Calculations on Cd3TeSe2 (space group Cc, No. 9) with r2SCAN+rVV10 yield an atomic volume of 30 Å³/atom. With r²SCAN, we obtain for Ag2BeSiTe4 (space group I-4) an ion-clamped dielectric constant (r²SCAN) of 9.01.